{"compound": "atomic Rh adsorbed on Al/Rh-terminated RhAl(110) precovered with 3.0 I per nm²", "system": "surface cell area 1.01 nm²", "method": "rev-vdW-DF2", "shortest bond from adsorbate Rh to surface Al [Å]": 2.37, "shortest bond from adsorbate Rh to surface Rh [Å]": 2.88}